{"compound": "HfTi3C3Si", "space_group": "R3m", "method": "revTPSS", "theoretical bandgap energy [eV]": 0.00}
{"compound": "ZrGa intermetallic", "space_group": "Cmcm", "method": "DFT-HSE06", "theoretical bandgap energy [eV]": 0.00}
{"compound": "Al₃GaBP₅", "space_group": "Cm", "system": "[001] axis strained by +2%, remaining dimensions unchanged", "method": "DFT-HSE06", "theoretical bandgap energy [eV]": 1.83}
{"compound": "barium palladium sulfide (BaPd₂S₄)", "space_group": "P2₁/m", "system": "under biaxial strain of +0.8% in the (001) plane", "method": "DFT-HSE06", "theoretical bandgap energy [eV]": 1.75}
{"compound": "NbB2", "space_group": "P6/mmm", "system": "on the lattice of WB2", "method": "DFT-HSE06", "theoretical bandgap energy [eV]": 0.00, "experimental value": "unstrained NbB2 (AlB2 type, P6/mmm): band gap = 0 eV (a metal, no gap)"}
{"compound": "C₁₀H₂₄P₂O₄", "space_group": "C2/m", "system": "at 2 GPa", "method": "CAM-B3LYP", "theoretical bandgap energy [eV]": 8.15}
{"compound": "In4Al2Sb3As3", "space_group": "P-4m2", "system": "+2.4% biaxial strain in the (001) plane, other dimensions held", "method": "DFT-HSE06", "theoretical bandgap energy [eV]": 0.21}
{"compound": "SnPd₂Te₃Se₃", "space_group": "P3m1", "method": "r2SCAN+D3(BJ)", "theoretical bandgap energy [eV]": 0.00}
{"compound": "InAl₅As₅Sb", "space_group": "Cm", "system": "[010] axis strained by +1.6%, remaining dimensions unchanged", "method": "B1WC", "theoretical bandgap energy [eV]": 1.71}
{"compound": "Sb₄O₂S₂TeSe", "space_group": "P1", "method": "HSE06+D3", "theoretical bandgap energy [eV]": 1.30}
{"compound": "LuHfNO₂", "space_group": "Imma", "method": "DFT-HSE06", "theoretical bandgap energy [eV]": 1.79}
{"compound": "SrO₂ (strontium dioxide)", "space_group": "Pnma", "system": "under biaxial strain of -1.6% in the (001) plane", "method": "DFT (LDA)", "theoretical bandgap energy [eV]": 2.33}
{"compound": "calcium magnesium phosphide (CaMg₂P₂)", "space_group": "I4/mmm", "method": "DFT-PBEsol", "theoretical bandgap energy [eV]": 0.19}
{"compound": "Ru₇Co intermetallic", "space_group": "Fm3̄m", "system": "under biaxial strain of +1.6% in the (001) plane", "method": "DFT-HSE06", "theoretical bandgap energy [eV]": 0.00}
{"compound": "CaPdSn₆ intermetallic", "space_group": "P4/mmm", "method": "DFT-HSE06", "theoretical bandgap energy [eV]": 0.00}
{"compound": "indium bismuth selenide (In₂BiSe)", "space_group": "R3̄m", "method": "DFT-HSE06", "theoretical bandgap energy [eV]": 0.00}
{"compound": "Rb4Te3Se", "space_group": "Pm", "system": "+1.5% biaxial strain in the (001) plane", "method": "rMS-RPBEl", "theoretical bandgap energy [eV]": 1.37}
{"compound": "C₁₀H₁₈Br₂N₄S₂Sn", "space_group": "P1̄", "method": "HSE06+D3(BJ)", "theoretical bandgap energy [eV]": 4.56}
{"compound": "Pd₁₂In₃Sn intermetallic", "space_group": "P4/mmm", "system": "with the lattice vectors of Ag₁₂In₃Sn", "method": "DFT-PBEsol", "theoretical bandgap energy [eV]": 0.00}
{"compound": "Ga₂In₂B₂AsSb₅", "space_group": "Pmm2", "system": "at 4.5 GPa", "method": "DFT (LDA)", "theoretical bandgap energy [eV]": 0.00}
{"compound": "zirconium titanium selenide (Zr₃TiSe₈)", "space_group": "Immm", "method": "DFT-HSE06", "theoretical bandgap energy [eV]": 0.47}
{"compound": "Mo₂C (molybdenum hemicarbide)", "space_group": "P3̄1m", "method": "PBEsol+DMFT", "theoretical bandgap energy [eV]": 0.00, "experimental value": "Mo2C (phase not stated): band gap = 0 eV (a metal, no gap)"}
{"compound": "Pb2SnS3", "space_group": "Amm2", "system": "-1.5% uniaxial strain along [001]", "method": "rev-vdW-DF2", "theoretical bandgap energy [eV]": 0.81}
{"compound": "Si₅C₂Ge₃", "space_group": "R3m", "system": "shear strain of +4.5% between the [112̄0] and [11̄00] directions", "method": "GFN1-xTB (tight binding)", "theoretical bandgap energy [eV]": 0.00}